Simulation summary

Within LAK, cubic ScNi (Pm-3m, #221) (remark: not checked against measurements) is found to have a ρλ at constant λ of 7.15 ×10⁻¹⁶ Ω m².
Within LAK, L12 Al3Sc (Pm-3m) (remark: not checked against measurements) is found to have a ρλ at constant λ of 13.2 ×10⁻¹⁶ Ω m².
B2 TiRe was studied in HSE06 (remark: not checked against measurements), where its ρλ at constant λ equals 6.28 ×10⁻¹⁶ Ω m².
Within r²SCAN+SOC, YTe3 (Cmcm) (r2SCAN structure, axes a < c < b) (remark: without dispersion, so weakly bound layers or chains may lie too far apart) is found to have a (ρ₀λ)_a, constant mean free path of 14.4 ×10⁻¹⁶ Ω m², a b-axis ρ₀λ figure of merit in the constant-mean-free-path approximation of 5430 ×10⁻¹⁶ Ω m², a ρ₀λ product along c (constant mean free path approximation) of 14.4 ×10⁻¹⁶ Ω m² and a ρ×λ figure of merit (constant mean free path, from the isotropic average of the conductivity tensor) of 21.5 ×10⁻¹⁶ Ω m².
Within r²SCAN, NiAs-type IrSn (P63/mmc) (remark: not checked against measurements) is found to have a (ρ₀λ)_a, constant mean free path of 9.97 ×10⁻¹⁶ Ω m², a ρ₀λ product along c (constant mean free path approximation) of 14.6 ×10⁻¹⁶ Ω m² and an orientation-averaged ρ₀λ figure of merit in the constant-mean-free-path approximation of 11.1 ×10⁻¹⁶ Ω m².
rhombohedral Hg (mercury) (R-3m, #166) (r2SCAN structure) was studied in GGA-PBEsol (remark: the lattice has imaginary phonons at 295 K in one or more functionals), where its (ρ₀λ)_a, constant mean free path equals 13.5 ×10⁻¹⁶ Ω m², its ρ₀λ product along c (constant mean free path approximation) equals 10.0 ×10⁻¹⁶ Ω m² and its ρ×λ figure of merit (constant mean free path, from the isotropic average of the conductivity tensor) equals 12.1 ×10⁻¹⁶ Ω m².
Within r²SCAN, Ni2In-type Zr2Al (r2SCAN structure) is found to have a (ρ₀λ)_a, constant mean free path of 15.4 ×10⁻¹⁶ Ω m², a ρ₀λ product along c (constant mean free path approximation) of 9.29 ×10⁻¹⁶ Ω m² and a ρ×λ figure of merit (constant mean free path, from the isotropic average of the conductivity tensor) of 12.7 ×10⁻¹⁶ Ω m².
Within GGA-PBEsol, AlB2-type scandium diboride (r2SCAN structure) is found to have a (ρ₀λ)_a, constant mean free path of 9.28 ×10⁻¹⁶ Ω m², a ρ₀λ product along c (constant mean free path approximation) of 11.1 ×10⁻¹⁶ Ω m² and a ρ×λ figure of merit (constant mean free path, from the isotropic average of the conductivity tensor) of 9.81 ×10⁻¹⁶ Ω m².